Calculated properties

Mg<sub>3</sub>Y<sub>3</sub>Rh<sub>2</sub>Zn(10-10) (P-62m), 19.2 Å thick by r2SCAN => work function Φ 3.1 eV
beta-MoGe<sub>2</sub>(100), 8.2 Å thick by PBEsol => work function Φ 4.7 eV
Au<sub>3</sub>InSb<sub>2</sub>(001) (I4/mmm), 8.6 Å thick by r²SCAN+D3(BJ) => work function Φ 4.6 eV
BaCuGe<sub>3</sub>(100) (I4mm), 6.8 Å thick by PBEsol+SOC => work function Φ 3.7 eV
IrGe2 (Fm-3m), (110) surface, 16.7 Å film by LDA => work function Φ 4.9 eV
Pu(100) (Fddd), 9.6 Å thick by HSE06 => work function Φ 3.1 eV
PtNi<sub>2</sub>CuAl<sub>4</sub>(110) (P4mm), 4.1 Å thick by HSE06 => work function Φ 4.8 eV
YMnPdSi2, (100) film, about 8 Å thick, with Re for the outermost Mn by SOGGA => work function Φ 4.4 eV
InBi(010) (Pmmn), 11.3 Å thick by r2SCAN => work function Φ 4.1 eV
TlSe-type In<sub>0.5</sub>Ga<sub>0.5</sub>Se(100) (I4/mcm), 12.2 Å thick by r2SCAN => work function Φ 5.2 eV
Mg2ScSn3, (100) film, about 9 Å thick ({110} on the underlying tetragonal axes), with In for the outermost Mg by PBEsol => work function Φ 4.0 eV
Sc3AuAl2, (110) film, about 10 Å thick, with Ga for the outermost Al by HISS+SOC (remark: doubtful: this k-mesh is coarse for a metal) => work function Φ 3.9 eV
Y5Ag (P4/mmm), (101) surface, 13.6 Å film by HSE06 => work function Φ 3.0 eV
L12 TmPt<sub>3</sub>(111), 4.7 Å thick by r2SCAN => work function Φ 4.1 eV
In<sub>3</sub>SbTe<sub>2</sub>(100) (Immm), 6.5 Å thick by r2SCAN => work function Φ 4.4 eV
Ti3Te, (111) film, about 7 Å thick by HSE06 => work function Φ 3.8 eV